formula & symmetry & case & method & average distance from Ba to its 4 nearest neighbors [Å] \\
\hline
Cs2BaSrSb2 & No. 51 & 2 + 2 superlattice & DFT-HSE06 & 3.472 \\